compound	symmetry	functional	result
PbSc2Te4	Cmcm	r2SCAN+rVV10	mean energy of the filled tellurium 5s states measured from the valence band edge -10.99 eV; number of electrons in occupied 5p states per Te atom 4.6; mean energy of the filled tellurium 5p states measured from the valence band edge -2.47 eV
Rb3(B12H12)Cl	No. 166	r2SCAN meta-GGA	mean energy of the filled chlorine 3p states measured from the valence band edge -0.17 eV
GaSi2HS	No. 160	r2SCAN+rVV10	mean energy of the filled hydrogen 1s states measured from the valence band edge -4.84 eV; number of electrons in occupied 3p states per S atom 4.5; mean energy of the filled sulfur 3p states measured from the valence band edge -3.56 eV
Pb4FeSb6S14	No. 14	r2SCAN meta-GGA	mean energy of the filled antimony 5s states measured from the valence band edge -9.17 eV; number of electrons in occupied 5p states per Sb atom 2.4; number of electrons in occupied 3p states per S atom 4.7; mean energy of the filled sulfur 3p states measured from the valence band edge -3.35 eV